{"formula": "F₉Mg₂Rb₃Sn", "sg": "P3̄m1", "xc": "r2SCAN meta-GGA", "mean electron mass [electron masses]": 3.90}
{"formula": "Sr3EuRhO6", "sg": "R-3c", "xc": "r2SCAN meta-GGA", "mean electron mass [electron masses]": 41.00}
{"formula": "Cs₂S₃Sn", "sg": "C2/m", "xc": "r2SCAN+rVV10", "mean electron mass [electron masses]": 0.56}
{"formula": "CrIn₂O₈Sb", "sg": "Cmmm", "xc": "r2SCAN+U", "mean electron mass [electron masses]": 2.90}
{"formula": "Na2BiSbO4", "sg": "C2", "xc": "r2SCAN meta-GGA", "mean electron mass [electron masses]": 0.41}
{"formula": "CeLa₃S₈Tl₄", "sg": "R3̄m", "xc": "r2SCAN+rVV10", "mean electron mass [electron masses]": 5.80}
{"formula": "KLiRuCl6", "sg": "P-31c", "xc": "r2SCAN+rVV10", "mean electron mass [electron masses]": 15.00}
{"formula": "C₁₁H₁₆N₃O₈P", "sg": "P1̄", "xc": "r2SCAN+rVV10", "mean electron mass [electron masses]": 25.00}